Simulation summary

Task: estimate the r2SCAN result for a neutral Zn vacancy (site 2 of 2) in Hg3Zn2Se5 [Cm] (30-atom cell).
Answer: average outward relaxation of the first-neighbor shell around the defect -0.103 angstrom and largest host-atom relaxation distance 0.226 angstrom